Task: estimate the r2SCAN result for Nb$_3$Mo$_9$S$_6$As$_2$Se$_{16}$ (space group P31m) (near configuration) (remark: doubtful: it includes the strain energy of another functional's geometry).
Answer: pairwise interaction energy ΔE$_{int}$ (positive = repulsive) -0.074 eV

Task: estimate the rVV10 result for As$_{14}$Au$_2$Te$_{19}$ (space group P1) (near configuration) (remark: doubtful: the cells may differ in a second way, such as a distortion that only some of them made, so their differences needn't come from the stated change).
Answer: pairwise interaction energy ΔE$_{int}$ (positive = repulsive) -0.236 eV

Task: estimate the HSE06 result for Cs$_3$Ca$_3$SeI$_8$ (space group P1) (near configuration) (remark: doubtful: the reference from which the result counts may be unsound).
Answer: pairwise interaction energy ΔE$_{int}$ (positive = repulsive) -1.425 eV

Q: What does r2SCAN+D3(BJ) give for Mg$_3$Ti$_5$BiO$_{15}$ (space group P1) (far configuration) (remark: doubtful: it includes the strain energy of another functional's geometry)?
A: The pairwise interaction energy ΔE$_{int}$ (positive = repulsive) is -0.726 eV.